Calculated properties

Calculations on Cs2PbZr3O8 [#160] with DFT-r2SCAN yield a hole effective mass in the ab plane of 5.0 mₑ and a mh* (∥ c) of 3.1 mₑ.